According to PBEsol, magnesium germanium nitride [P3m1] has a lowest optical phonon frequency at Γ (imaginary shown as negative) of 157.4 cm⁻¹.

At the PBEsol level, TiTaVC$_{2}$ [R3m] shows a lowest optical phonon frequency at Γ (imaginary shown as negative) of 111.8 cm⁻¹.

According to PET-OMAD-S (machine-learned potential), hcp rhenium [P6$_{3}$/mmc] (+1.2% (0001) biaxial strain) has a lowest optical phonon frequency at Γ (imaginary shown as negative) of 112.9 cm⁻¹.

At the PET-MAD-S 1.6 (machine-learned potential) level, L12 NbIr$_{3}$ (fixed HfIr$_{3}$ cell) shows a lowest optical phonon frequency at Γ (imaginary shown as negative) of 114.0 cm⁻¹.